gaseous Cr(C6H6)(CO)3⁻, doublet, anion of: (benzene)tricarbonylchromium | ωB97X-D3(BJ) (remark: the ion is at best metastable) | shortest centre–ligand Cr–C bond distance: 1.815 Å | max. central atom-ligand distance d(Cr-C): 2.661 Å | C-Cr-C bond angle (min.): 88 degrees | largest carbon–chromium–carbon bond angle: 92 degrees | smallest C-Cr-C6H6 angle: 116 degrees | largest C-Cr-C6H6 angle: 129 degrees
gaseous Cr(CO)4(NMe3), name: tetracarbonyl(trimethylamine)chromium | ωB97X-D3(BJ) | shortest centre–ligand Cr–C bond distance: 1.827 Å | max. central atom-ligand distance d(Cr-C): 1.897 Å | Cr–N distance: 2.167 Å | C-Cr-C bond angle (min.): 86 degrees | largest carbon–chromium–carbon bond angle: 170 degrees | smallest carbon–chromium–nitrogen angle: 95 degrees